Simulation summary

CCSD(T)//ωB97X-D3(BJ) gives the gas-phase ion-pair dissociation e⁻ + TaOI₂ → TaOI⁺ + I⁻ + e⁻ (remark: not checked against measurements) a thermochemical threshold energy at 0 K of 8.46 eV.
r²SCAN ΔSCF on r²SCAN+rVV10 geometries gives a Cl atom (bonded to Al of the surface) of reacted HfCl4 (split into Cl3Hf (on Al and O) and Cl (on Al)) on bare, unpassivated amorphous Al₂O₃ (coverage = 0.90/nm2) (remark: not checked against measurements; one small patch, and a learned potential made the glass; other products may be lower) a core-level Cl 2p3/2 binding-energy shift (relative to Cl bonded to Hf in gaseous HfCl4) of -1.88 eV, an initial-state part of the Cl 2p3/2 shift (relative to Cl bonded to Hf in gaseous HfCl4) of -1.09 eV and a final-state (screening) part of the Cl 2p3/2 shift (relative to Cl bonded to Hf in gaseous HfCl4) of -0.79 eV.
r²SCAN+rVV10 on rev-vdW-DF2 geometries gives an ordered monolayer of the carboxylic acid C19H38O2 (R-COOH → RCOO* + H*, R = octadecyl, H* on a surface anion) on bare monoclinic WO3(001) (1.84 molecules per nm², 1 per cell) (remark: not checked against measurements; protons moved, so the layer isn't quite the equation's product) a reaction energy per molecule (from the uncoated surface and the gas, negative if favourable) of -2.74 eV.
HSE06 on r²SCAN+rVV10 geometries gives a free-standing rutile (P42/mnm) GeO₂(101) slab with 3 cation layers (clean slab) (remark: this method missed its lab check; it may have no barrier to the lower form; only metastable; the k-mesh can miss a band edge) an ionisation energy (from the bulk band edge, mean of both faces) of 8.40 eV.
non-spin-polarized r²SCAN+rVV10//rev-vdW-DF2 predicts that the reaction Ta(CH3CH(CH2)CH3)F4* + H* → TaF4* + CH3CH(CH3)CH3* on Al3Ta(110) (remark: the same calculation in rev-vdW-DF2 missed its lab check; these minima needn't be the lowest) has a forward barrier from the local minimum just before the transition state of 0.753 eV and a reverse barrier from the local minimum just after the transition state of 0.984 eV.
r²SCAN-D4//ωB97X-D3(BJ) predicts that the gas-phase dissociation Rh(iPr-amd)(CO)2 → Rh(iPr-amd)(CO) + CO (iPr-amd: N,N'-diisopropylacetamidinato) (remark: not checked against measurements) has a bond dissociation energy at 0 K of 2.52 eV.
r²SCAN ΔSCF gives an In atom (with a share of the trapped electrons; neighbours O at 2.10, 2.20 and 2.29 Å; nearest metal In at 2.74 Å; 4.5 Å from the defect) at interstitial H (charge -1; as a hydroxyl; nearest metals Zn at 2.6 Å, In at 2.7 Å, In at 2.7 Å, Ga at 3.0 Å and Ga at 3.3 Å) in InGaZnO₄ (amorphous, low density, 5.24 g/cm³) (remark: not checked against measurements; a learned potential made the glass; metals trap two of the electrons, and in HSE06 such forms are almost never as stable as charge +1; includes a lasting rearrangement of the glass; without the cell's charged background, about 0.2 eV higher per unit of positive charge) a core-level In 3d binding-energy shift (relative to its element's mean in the defect-free film) of -0.53 eV.
PBEsol on HSE06 geometries predicts that a Tcᵢ center in silicon (Si) (charge 0, spin 1/2, about D2d symmetry, nucleus: Si with 4 Si at 2.35 to 2.36 Å, 8.17 Å from the atom with the most spin, mean of 8 alike) (remark: not a gapped ground state in this method; sensitive to the k-mesh) has a net spin on the atom (in its Voronoi cell) of 0.004 electrons.
HSE predicts that interstitial H next to interstitial N in wurtzite GaN [P63mc] (charge +1, spin 1/2, about C1 symmetry, nucleus: N with 1 H at 1.03 Å, 1 N at 1.34 Å and 2 Ga at 1.97 to 1.99 Å, part of the defect, 1.34 Å from the atom with the most spin) has a principal ¹⁴N hyperfine value (smallest in size) of -7.55 MHz, a principal ¹⁴N hyperfine value (middle in size) of -8.44 MHz, a principal ¹⁴N hyperfine value (largest in size) of 25.4 MHz and a core-polarization part of the isotropic ¹⁴N hyperfine coupling of -10.2 MHz.
transition-state theory on optB88-vdW//r²SCAN+rVV10 gives the reaction Ru(EtCp)2 → C14H17Ru* + H* (by C-H scission, on the surface's metal atoms; Ru(EtCp)2 = bis(ethylcyclopentadienyl)ruthenium) at a full inhibitor layer of CF3COOH (bound by CF3COOH → C2O2F3* + ½ H2; 5.6 per nm²) on TiN(100) (clean surface) (A = 1.78 nm², P = 10 Pa) (remark: not checked against measurements; from a constrained structure, not a true saddle; the final products' energy is unknown; with estimated vibrations) a log10 of the net rate per site in s⁻¹, ignoring competing reactions (150 °C) of -39.3, a log10 of the net rate per site in s⁻¹, ignoring competing reactions (250 °C) of -32.0 and a log10 of the net rate per site in s⁻¹, ignoring competing reactions (350 °C) of -27.0.
ωB97M-V//PBE0-D3(BJ) predicts that the gas-phase reaction Mg(OtBu)2 → Mg(OH)(OtBu) + Me2C=CH2 (remark: not checked against measurements) has a reaction enthalpy at 298 K of 59.0 kJ/mol, a Gibbs energy of reaction at 298 K and 1 bar of 4 kJ/mol, a Gibbs energy of reaction at 500 K and 1 bar of -36 kJ/mol and a Gibbs energy of reaction at 700 K and 1 bar of -76 kJ/mol.
r²SCAN+rVV10 gives the reaction Si-C + NH3 → Si-NH2 + H-C of one molecule with one Si-C bond in organosilicate glass (SiCOH) with CH2 as a quarter of its bridges (modelled as Si32C16O48H32) (at one 1.88 Å bond picked for a low transition state, with the attacked Si bonded to 1 O and 3 C, and the leaving C to 2 H and 2 Si at angles of 103°, 112° and 120° to the bond, in the product) (remark: the glass is a bond-switching model) a Bader charge of the attacked Si of 3.01 e, a Bader charge of the leaving C of -0.76 e, a Bader charge of the molecule's N of -1.68 e and a Bader charge of the transferred H of 0.06 e.
rev-vdW-DF2 gives the surface reaction CH₃N(C)CH₃_ads → CH₃N(C)CH₂_ads + H_ads on single-crystal Ru(0001) (remark: not checked against measurements) a reaction energy (each species adsorbed separately) of -0.02 eV.
GGA-PBEsol gives P42/nmc-phase Hf₀.₅Zr₀.₅O₂ whose cation sites are 3.12% Sr and whose O sites are 1.56% vacant, the vacancies compensating the dopant (+1% biaxial strain relative to the polar phase's (111) plane, lowest-energy orientation for this phase, one Zr₁₆Hf₁₅SrO₆₃ SQS cell) (remark: the same calculation in r2SCAN+rVV10 missed its lab check; the tetragonal cell is distorted, and is tetragonal only on average) a mean static permittivity (at fixed strain) of 44.2, a static permittivity normal to the film (at fixed strain, with its fourfold axis at about 55° to the film's normal) of 38.6, a lowest principal static permittivity (at fixed strain) of 22.5, a middle principal static permittivity (at fixed strain) of 48.0 and a highest principal static permittivity (at fixed strain) of 62.2.
ωB97M-V//r²SCAN+rVV10 predicts that hydroxylated monoclinic ZrO₂(1̄11) (4.5 bridging OH per nm²) with adsorbed H₂ (adsorbed as the whole molecule, 0.75 per square nanometre) (remark: not checked against measurements) has an adsorption energy (negative if bound) of -0.19 eV.
r²SCAN+rVV10 gives the reaction Si-N + H2O → Si-OH + H-N of one molecule with one Si-N bond in hydrogenated amorphous silicon carbon nitride (SiCN:H) with 21 at.% H (model composition Si₄₆N₃₂C₂₆H₂₈) (at one 1.84 Å bond picked for a low transition state, with the attacked Si bonded to 1 N and 3 C, and the leaving N to 3 Si at angles of 84° and 132° to the bond, with the molecule beside it, before it reacts) (remark: the glass is a bond-switching model) a Bader charge of the attacked Si of 2.76 e, a Bader charge of the leaving N of -2.21 e, a Bader charge of the molecule's O of -1.27 e and a Bader charge of the transferred H of 0.63 e.